DFT results

crystal	symmetry	functional	hyperbolic bandwidth [eV]	mean interband ε″ (800–2500 nm)
Sc5P4S	I4/m	r2SCAN meta-GGA	0.00	2.9
Nb2Rh3In	P4/mmm	r2SCAN meta-GGA	0.00	36
FeNi4Rh	P6/mmm	r2SCAN meta-GGA	0.00	54
Y4Mg3Co	P4/mmm	r2SCAN meta-GGA	0.00	30
CoNiZn2	Cmmm	r2SCAN meta-GGA	0.00	31
BaCu	Pnma	r2SCAN meta-GGA	0.00	31
La15Mg4In	P4/mmm	r2SCAN meta-GGA	0.00	42
Y8SiAs3Te4	R-3m	r2SCAN+rVV10	0.22	1.8
RhIrGe4	C2/c	r2SCAN meta-GGA	0.00	32
Bi3Te	Pmmn	r2SCAN+rVV10	0.00	29
Ba3InSn8	P3m1	r2SCAN meta-GGA	0.00	69
Cu5AuGa2	I4/mmm	r2SCAN meta-GGA	0.00	16
La2HfIn9	P4/mmm	r2SCAN meta-GGA	0.00	47
Y2NiPtGa4	Amm2	r2SCAN meta-GGA	0.00	25
Ba2Pd4AgIn3	P-4m2	r2SCAN meta-GGA	0.00	34
PdCd2In	P63/mmc	r2SCAN meta-GGA	0.14	16
LaMg15	P-6m2	r2SCAN meta-GGA	0.00	82
Y4SiAsSe2	P2/m	r2SCAN meta-GGA	0.00	1.9
La6AgAl	I4/mmm	r2SCAN meta-GGA	0.00	55
Sr2PtAu3Ga4	P-4m2	r2SCAN meta-GGA	0.00	43
LaRh4Zn8	I4/mmm	r2SCAN meta-GGA	0.00	44
Sr2Pd4ZnGe3	P-4m2	r2SCAN meta-GGA	0.00	36
Sc5IrGa4	P4/mmm	r2SCAN meta-GGA	0.00	30
La6PSe5	C2/m	r2SCAN+rVV10	0.00	5.3
shandite-type Rh3Pb2S2	-	r2SCAN meta-GGA	0.00	28
Ca2MgPd5Ga2	P4/mbm	r2SCAN meta-GGA	0.00	38
LiAuAl	P63/mmc	r2SCAN meta-GGA	0.00	43
Y5NiRh4	P4/mmm	r2SCAN meta-GGA	0.00	32
RhPd2Sn4	R-3m	r2SCAN meta-GGA	0.00	25
SrNi6Al12	R-3m	r2SCAN meta-GGA	0.00	45
Ba2CaPt4Ga3	P-4m2	r2SCAN meta-GGA	0.00	32
Lu6Ni2Sn	Immm	r2SCAN meta-GGA	0.00	41